First-principles data

formula	symmetry	functional	remark	energy of mixing from SiC2N4 and GeC2N4 in the Pn-3m structure [meV/atom]
SiGeC4N8	P-43m	r2SCAN	doubtful: the cell and its end members may not have kept one structure	-0.177